DFT results

Crystal, Symmetry, Case, Theory, Remark, E_form [eV]
Ta2Mn3Ge, R-3m, "neutral germanium vacancy, 24-atom cell, from the pure elements", DFT (r2SCAN), -, 3.67
Al3NAsSb, Cm, "neutral aluminum vacancy (site 1 of 6), 36-atom cell, from the pure elements", hybrid DFT (HSE06), doubtful: it includes the strain energy of another functional's geometry, 1.52
Cd2ZnS3, Pmn2_1, "neutral cadmium vacancy (site 2 of 2), 24-atom cell, from the pure elements", DFT-PBEsol, doubtful, 3.93
Ba2Pt8As, Cm, "neutral Pt vacancy (next to 1 As and 7 Pt), 33-atom cell, from the pure elements", SG4, doubtful: it includes the strain energy of another functional's geometry, 1.95
pyrochlore Ca2Sb2O7, -, "neutral calcium vacancy, 44-atom cell, from the pure elements", hybrid DFT (HSE06), doubtful: it includes the strain energy of another functional's geometry, 8.65
RuNiCu2Al4, Amm2, "neutral Ru vacancy, 32-atom cell, from the pure elements", hybrid DFT (HSE06), doubtful: it includes the strain energy of another functional's geometry, 2.00
HfZrC, P3m1, "neutral carbon vacancy, 27-atom cell, from the pure elements", mBEEF, doubtful: it includes the strain energy of another functional's geometry, 2.83
AgMnBr3, C2/m, "neutral Ag vacancy, 30-atom cell, from the pure elements", hybrid DFT (HSE06), doubtful: it includes the strain energy of another functional's geometry, 1.35
Cs4Au3Ag, Pmm2, "neutral Au vacancy (site 3 of 3), 32-atom cell, from the pure elements", AM05, doubtful: it includes the strain energy of another functional's geometry, 0.43
CrMn2InN, Cmmm, "neutral Mn-on-Cr antisite, 30-atom cell, from the pure elements", DFT (r2SCAN), doubtful: the cell may not be fully relaxed, -0.29
Fe3RhSb8, P2/m, "neutral iron vacancy (site 1 of 2), 24-atom cell, from the pure elements", DFT (r2SCAN), doubtful: it includes the strain energy of another functional's geometry, 0.83
Ba5Ga2Al3Sn, P-6m2, "neutral tin vacancy, 44-atom cell, from the pure elements", DFT (r2SCAN), -, 2.37
Cu3Al, P6_3/mmc, "neutral aluminum antisite on the copper site, 24-atom cell, Al-rich", PET-OMAD-S (machine-learned potential), -, -0.39
RbAlSbH, R3m, "neutral rubidium vacancy, 32-atom cell, from the pure elements", PET-OMat-S (machine-learned potential), -, 1.69
CaLa3Te4, P6_3/mmc, "neutral lanthanum self-interstitial, 64-atom cell, from the pure elements", DFT (r2SCAN), doubtful, 2.33
La8As4PSe3, R-3m, "neutral arsenic vacancy (site 2 of 2), 32-atom cell, from the pure elements", DFT (r2SCAN), -, 4.57